First-principles data

Task: estimate the r²SCAN with semicore states result for an O atom (bonded to 1 In, 2 Ga and 1 Zn at 1.85 to 2.40 Å) in amorphous InGaZnO4 (defect-free, quenched sample 8) (remark: such values missed their lab check; a learned potential made the glass).
Answer: ¹⁷O quadrupolar coupling constant C_Q 3.24 MHz